With r²SCAN+rVV10 with HSE06 band edges, we obtain for H_i in ordered In0.75Al0.25Sb (P-43m) (in the growth that favours it most) a formation energy E_f of the defect with charge +1 for a Fermi level at the top of the valence band of 1.45 eV and a formation energy E_f of the defect with charge -1 for a Fermi level at the top of the valence band of 2.27 eV.
With DD-RSH-CAM, we obtain for H_i in Sr3Ga2O6 (I4/mmm) a charge-state transition level (-1/+1) referenced to the VBM of 3.16 eV and a charge-state transition level (-1/+1) under the CBM of 1.17 eV.
With r²SCAN, we obtain for the (01-12) facet of AgIrF6 (R-3) (F termination above 2 F) a half the trace of the surface stress tensor (tensile positive) of 0.3 N/m.
With r²SCAN, we obtain for the (111) facet of CsCl-type GdCd (Pm-3m) (a half layer of Cd termination above Gd) a surface relaxation Δz of the outer Cd atoms (relative to the slab center, outward positive) of -0.25 Å.